RPBE gives the Σ51 (551)[1-10] symmetric tilt grain boundary in CsCl-type NiAl (remark: not checked against measurements; the cut leaves faces that lie above the crystal's plain ones; may depend on the cell's size) a W$_{sep}$ of 2.27 J/m².
HSE gives $\mathrm{Ti_{Nb}}$ in B-Nb$_2$O$_5$ (remark: this method missed its lab check) a most positive stable charge state of 3 e and a lower end of the stable charge-state range of -1 e.